DFT results

At the PET-OMat-S (machine-learned potential) level, BaFe2H6 [P6/mmm, #191] shows an E_form of -0.21 eV/atom.

At the DFT-r2SCAN level, Mg3YLu3Co2 [Pm, #6] shows an E_form of -0.09 eV/atom.

According to DFT-r2SCAN, ordered In0.25Ga0.75P0.25Sb0.75 [P1, #1] has an E_form of -0.23 eV/atom.

At the DFT-r2SCAN level, Sc5Sb4Te [I4/m, #87] shows an E_form of -1.19 eV/atom.

At the DFT-PBEsol level, ScHf2NiCu2Al3 [Amm2] shows an E_form of -0.51 eV/atom.

At the DFT-PBEsol level, FeCo4Ni3 [R3m, #160] shows an E_form of 0.02 eV/atom.

At the DFT-PBEsol level, Ga3PSb2 [P3m1, #156] shows an E_form of -0.15 eV/atom.

According to DFT (LDA), Hf6MnAsP [P-6, #174] (remark: doubtful: it includes the strain energy of another functional's geometry) has an E_form of -0.71 eV/atom.

At the SOGGA11 level, Ru2IrCo2 [R3m, #160] (remark: doubtful: it includes the strain energy of another functional's geometry) shows an E_form of 0.12 eV/atom.

At the DFT (LDA) level, TiNi3Zn2 [P-3m1, #164] shows an E_form of -0.38 eV/atom.

At the DFT-HSE06 level, Ba2Sr2P2O [I4/mmm] shows an E_form of -1.67 eV/atom.

At the r2SCAN+SOC level, MgLaCu2Ga2 [P-3m1] (remark: doubtful: it includes the strain energy of another functional's geometry) shows an E_form of -0.42 eV/atom.

Measurements on CuInTe2 (I-42d) find a formation enthalpy of -107.1 kJ/mol. According to PET-OMat-S+D3(BJ) (machine-learned potential), copper indium telluride [Pmn2_1, #31] has an E_form of -0.15 eV/atom.

According to DFT-r2SCAN, Hf4TiN4 [I4/m, #87] has an E_form of -1.80 eV/atom.

At the PET-OMat-S (machine-learned potential) level, Zn2AlIn2MnS8 [C2/m, #12] shows an E_form of -0.70 eV/atom.

At the DFT-r2SCAN level, FeNi5Ga2 [I4/mmm] shows an E_form of -0.20 eV/atom.